{"compound": "CaRhAsF", "space_group": "P4/nmm", "system": "(100) surface, 10.0 Å film", "method": "HISS", "work function Φ [eV]": 3.72}
{"compound": "Ti7Nb3", "system": "slab model of the (100) surface, approximately 13 Å thick, indexed in the unit cell of the ordered structure", "method": "hybrid DFT (HSE06)", "work function Φ [eV]": 3.75}
{"compound": "Pd3AuSn", "space_group": "C2/c, No. 15", "system": "(001) face, 6.9 Å thick film", "method": "OFR2", "work function Φ [eV]": 4.79}
{"compound": "CaLa2Zn", "space_group": "Immm, No. 71", "system": "(010) face, 10.8 Å thick film", "method": "DFT (PBEsol)", "work function Φ [eV]": 2.95}
{"compound": "IrSn4", "space_group": "P4/nbm, No. 125", "system": "(100) face, 9.5 Å thick film", "method": "DFT-LDA", "work function Φ [eV]": 4.49}
{"compound": "Ir4Ni", "space_group": "I4/m, No. 87", "system": "(100) face, 11.9 Å thick film", "method": "DFT (r2SCAN)", "work function Φ [eV]": 5.01}
{"compound": "Cr3B2", "space_group": "P4/mbm, No. 127", "system": "(101) face, 6.3 Å thick film", "method": "DFT (PBEsol)", "remark": "doubtful", "work function Φ [eV]": 4.22}
{"compound": "Sr2Au2Sb", "space_group": "Immm, No. 71", "system": "(100) face, 11.4 Å thick film", "method": "r2SCAN+SOC", "work function Φ [eV]": 3.08}
{"compound": "BaIrGa2", "space_group": "P63/mmc, No. 194", "system": "(10-10) face, 11.1 Å thick film", "method": "vdW-DF-cx", "work function Φ [eV]": 2.75}
{"compound": "NiCuTe", "system": "slab model of the (001) surface, ~12 Å thick, indexed on the ordered crystal's axes, outermost Cu replaced by Fe", "method": "DFT (PBEsol)", "work function Φ [eV]": 4.18}
{"compound": "WAg", "space_group": "Cmme, No. 67", "system": "(100) face, 4.7 Å thick film", "method": "hybrid DFT (HSE06)", "work function Φ [eV]": 4.24}
{"compound": "TiCoGe", "space_group": "P63mc, No. 186", "system": "(10-10) face, 6.9 Å thick film", "method": "hybrid DFT (HSE06)", "work function Φ [eV]": 4.62}
{"compound": "CrPd8", "space_group": "I4/mmm, No. 139", "system": "(100) face, 8.2 Å thick film", "method": "r2SCAN+rVV10", "remark": "not the ground state", "work function Φ [eV]": 4.77}
{"compound": "SrCuSn2", "system": "slab model of the (001) surface, about 9 Å thick, with germanium in place of the outermost tin", "method": "hybrid DFT (HSE06)", "work function Φ [eV]": 3.96}
{"compound": "BaZn2Si2", "space_group": "I4/mmm", "system": "(100) surface, 4.4 Å film", "method": "r2SCAN+SOC", "work function Φ [eV]": 2.92}
{"compound": "PtAu5Cu6", "space_group": "Immm, No. 71", "system": "(001) face, 17.7 Å thick film", "method": "hybrid DFT (HSE06)", "work function Φ [eV]": 4.70}